Computed values

## In3AlP4 in R-3m, at 6 GPa
TPSS results
remark: doubtful: the k-mesh, or the interpolation on it, may be too coarse
average DOS within approximately ±0.2 eV of the Fermi level: 0.425 states/eV per atom

## tetragonal Fe1 Ru2 Ti3 in No. 123, at 12 GPa
GGA-PBEsol results
average volume per atom: 13.0 Å³ per atom

## rhombohedral KNbO3 in R3m, +0.75% shear strain between [11-20] and [1-100]
HSE results
average distance from each atom to its closest neighbor: 2.047 angstrom
minimum distance from K to its nearest neighbors: 2.745 angstrom
distance from potassium to the furthest atom in its first coordination sphere: 2.941 angstrom

## orthorhombic Pt1 Si1 Ta1 in No. 63
r²SCAN results
K$_0$: 242 GPa

## BaSrCuAsO in P-1
SevenNet-0+D3(BJ) (machine-learned potential) results
K$_0$: 41 GPa

## Ba2CuSi2O7 in P-421m, at 6 GPa
r²SCAN results
computed E$_g$: 1.29 eV

## tetragonal Al4 As1 Ga1 N4 in No. 119, +3% uniaxial strain along [001], other dimensions held
r²SCAN results
index of refraction at 193 nm: 2.552
absorption index k at 193 nm: 1.801

## tetragonal Ba1 Bi1 Cd1 Cl1 in No. 129
GGA-PBEsol results
elastic constant C$_{33}$: 37.30 GPa
elastic constant C$_{44}$: 9.16 GPa
Poisson's ratio (Voigt–Reuss–Hill average): 0.325
speed of sound (longitudinal, polycrystalline): 2.700 km s⁻¹
v$_t$ (polycrystal): 1.376 km s⁻¹
θ$_D$^el: 147.9 K

## CaIrIn2 in Cmcm
LDA (VWN) results
average DOS within approximately ±0.2 eV of the Fermi level: 0.475 states/eV per atom

## trigonal Cu4 In3 Sb1 Sn2 in No. 156
LDA results
average DOS within approximately ±0.2 eV of the Fermi level: 0.355 states/eV per atom

## Ag6PNbS8 in P-4m2
HSE results
computed E$_g$: 2.54 eV

## Al7N2P5 in I-4m2, on the lattice of Ga7N2P5
GGA-PBEsol results
median photon energy of the optical transitions: 4.924 eV

## triclinic Hg1 S6 Zn5 in No. 1
Stillinger-Weber (force field) results
remark: doubtful: it relaxed to a cell whose proportions differ from the given one's by over 8%; without LO-TO splitting
highest phonon wavenumber at q = 0 (without LO–TO splitting): 497 cm^-1

## rhombohedral Cu3 S2 Se1 in No. 160
HSE results
computed E$_g$: 0.00 eV

## tetragonal Mo3 Ni2 W3 in No. 99, +4.5% shear strain between [001] and [110]
HSE results
average DOS within approximately ±0.2 eV of the Fermi level: 0.624 states/eV per atom
elastic strain energy: 12.23 meV/atom
shear stress σ$_s$: 6.289 GPa

## Mg2YSbO6 in R3
LAK results
CBM effective mass: 0.45 m0